Simulation summary

Q: What does r2SCAN give for WBe12 (space group I4/mmm)?
A: The heat of formation is -0.10 eV atom⁻¹.

Q: What does r2SCAN give for BePdF4 (space group C2/c)?
A: The heat of formation is -2.38 eV atom⁻¹.

Task: estimate the r²SCAN+rVV10 result for rhombohedral Ba<sub>5</sub>Al<sub>4</sub>Si<sub>4</sub>H<sub>6</sub> (space group R-3m).
Answer: heat of formation -0.56 eV atom⁻¹

Task: estimate the r2SCAN result for tetragonal TaSiSb (space group P4/nmm).
Answer: heat of formation -0.32 eV atom⁻¹